Computed values

When Ni3 Si4 (No. 12) is calculated with MS1 (remark: doubtful: it includes the strain energy of another functional's geometry), the formation energy is -0.30 eV/atom.

When IrSF (P3m1) is calculated with LDA, the hole mass (harmonic mean over directions) is 1.014 m_e.

When substitutional antimony on the aluminum site (site 1 of 3) in Al5 Mo1 (No. 182) (1-in-30 replacement) is calculated with r2SCAN, the density of states within about 0.4 eV of the Fermi level is 0.218 states/eV per atom.

When substitutional carbon on the nitrogen site (site 1 of 4) in Hf3 N7 Ti4 (No. 166) (4.76% C substitution) is calculated with r2SCAN+SOC, the density of states within about 0.4 eV of the Fermi level is 0.352 states/eV per atom.